Computed values

| crystal | space group | method | result |
|---|---|---|---|
| GeC2N4 | Pn-3m, cubic | PBEsol | calculated E_gap 4.55 eV |
| ordered Cs0.5K0.5S | Imm2, orthorhombic | r2SCAN | lowest optical-branch frequency at the BZ center (negative for an imaginary mode) 73.11 cm-1 |